DFT results

## CaCuZn11 [C2/m]
DFT-r2SCAN results
width of the photon-energy range with hyperbolic dispersion: 0.00 eV
mean imaginary dielectric constant ε₂ due to interband transitions at wavelengths of 800 to 2500 nm: 53

## trigonal Fe₂Ni [P3̄m1, trigonal]
DFT-r2SCAN results
width of the photon-energy range with hyperbolic dispersion: 0.00 eV
mean imaginary dielectric constant ε₂ due to interband transitions at wavelengths of 800 to 2500 nm: 22

## tetragonal Y₃ScAg₄ [P4/mmm, tetragonal]
DFT-r2SCAN results
width of the photon-energy range with hyperbolic dispersion: 0.00 eV
mean imaginary dielectric constant ε₂ due to interband transitions at wavelengths of 800 to 2500 nm: 28

## MgPd4Sn2 [R-3m]
DFT-r2SCAN results
width of the photon-energy range with hyperbolic dispersion: 0.00 eV
mean imaginary dielectric constant ε₂ due to interband transitions at wavelengths of 800 to 2500 nm: 17

## hexagonal Er₅Pt₃ [P6₃/mcm, hexagonal]
DFT-r2SCAN results
width of the photon-energy range with hyperbolic dispersion: 0.00 eV
mean imaginary dielectric constant ε₂ due to interband transitions at wavelengths of 800 to 2500 nm: 44

## orthorhombic Ca₂Ag₄In₅ [Immm, orthorhombic]
DFT-r2SCAN results
width of the photon-energy range with hyperbolic dispersion: 0.00 eV
mean imaginary dielectric constant ε₂ due to interband transitions at wavelengths of 800 to 2500 nm: 45

## rhombohedral Sc₃CF₃ [R3̄, rhombohedral]
r2SCAN+rVV10 results
width of the photon-energy range with hyperbolic dispersion: 0.36 eV
mean imaginary dielectric constant ε₂ due to interband transitions at wavelengths of 800 to 2500 nm: 5.1

## orthorhombic BaMgIn [Pnma, orthorhombic]
DFT-r2SCAN results
width of the photon-energy range with hyperbolic dispersion: 0.00 eV
mean imaginary dielectric constant ε₂ due to interband transitions at wavelengths of 800 to 2500 nm: 24

## CaPd2GeSi [P4/nmm]
DFT-r2SCAN results
width of the photon-energy range with hyperbolic dispersion: 0.00 eV
mean imaginary dielectric constant ε₂ due to interband transitions at wavelengths of 800 to 2500 nm: 40

## Sc2Mg3Cu2 [Cmmm]
DFT-r2SCAN results
width of the photon-energy range with hyperbolic dispersion: 0.00 eV
mean imaginary dielectric constant ε₂ due to interband transitions at wavelengths of 800 to 2500 nm: 56

## tetragonal Mg₅NiAg₄ [P4/mmm, tetragonal]
DFT-r2SCAN results
width of the photon-energy range with hyperbolic dispersion: 0.00 eV
mean imaginary dielectric constant ε₂ due to interband transitions at wavelengths of 800 to 2500 nm: 21

## tetragonal YPd₈ [I4/mmm, tetragonal]
DFT-r2SCAN results
width of the photon-energy range with hyperbolic dispersion: 0.00 eV
mean imaginary dielectric constant ε₂ due to interband transitions at wavelengths of 800 to 2500 nm: 40